Q: What does PBE give for a 2D slab of InTe?
A: The ionization potential is 5.01 eV.

Q: What does rSCAN give for a 2D slab of CrPS4?
A: The ionization potential is 6.12 eV.

Task: estimate the PBEsol result for a 2D slab of GaN.
Answer: ionization potential 5.39 eV

Q: What does r2SCAN give for a sheet of WS2 (+1% uniaxial strain in its plane, at right angles to a shortest lattice vector)?
A: The ionization potential is 5.88 eV.

Q: What does PBEsol give for a 2D slab of GeBiSbTe4 (under an in-plane biaxial strain of +1%) (remark: doubtful)?
A: The ionization potential is 4.75 eV.

Q: What does HSE06@PBE give for a 2D slab of WTe2?
A: The ionization potential is 4.83 eV.

Task: estimate the RPBE result for a 2D slab of Sc2P2SeS3Te2 (remark: doubtful).
Answer: ionization potential 5.95 eV

Task: estimate the HSE06 result for a 2D slab of BN (under an in-plane biaxial strain of +1.5%).
Answer: ionization potential 6.68 eV

Q: What does PBEsol give for a 2D slab of HfSe2?
A: The ionization potential is 5.45 eV.

Task: estimate the PBE result for a 2D slab of ZrSSe (remark: doubtful).
Answer: ionization potential 5.82 eV

Task: estimate the PBEsol result for a 2D slab of CaH2O2 (under an in-plane biaxial strain of -1.5%).
Answer: ionization potential 4.65 eV

Task: estimate the PBE result for a sheet of WMoTe4 (-2.4% biaxial strain in its plane).
Answer: ionization potential 4.71 eV

Task: estimate the r2SCAN result for a sheet of VSeTe.
Answer: ionization potential 5.44 eV

Task: estimate the PBEsol result for a 2D slab of Sb2Te3 (under an in-plane biaxial strain of +6%).
Answer: ionization potential 5.31 eV

Q: What does PBEsol give for a 2D slab of SnBi2Te4?
A: The ionization potential is 5.10 eV.

Q: What does SCAN give for a 2D slab of Cr2I2ClBr3 (under an in-plane biaxial strain of +0.5%) (remark: doubtful)?
A: The ionization potential is 6.82 eV.

Task: estimate the WC result for a 2D slab of Sb2SeTe2 (uniaxial Δa/a0 = +1.5% at fixed transverse dimensions, with a the shortest lattice vector) (remark: doubtful).
Answer: ionization potential 4.88 eV

Task: estimate the HSE06@PBE result for a sheet of GeSb2Te4 (+1% uniaxial strain along a shortest lattice vector).
Answer: ionization potential 5.16 eV

Q: What does rSCAN give for a 2D slab of ScSbS3 (remark: doubtful)?
A: The ionization potential is 6.90 eV.

Q: What does HSEsol give for a sheet of GeSnS2Se2 (+2.4% uniaxial strain along a shortest lattice vector, other dimensions held)?
A: The ionization potential is 6.74 eV.

Q: What does r2SCAN give for a sheet of Al2SeS?
A: The ionization potential is 5.44 eV.

Task: estimate the r²SCAN+D3(BJ) result for a 2D slab of SnO.
Answer: ionization potential 5.70 eV

Q: What does r2SCAN give for a 2D slab of HfTiS2Se2?
A: The ionization potential is 5.65 eV.

Task: estimate the PBE0@PBE result for a 2D slab of MoTe2.
Answer: ionization potential 5.37 eV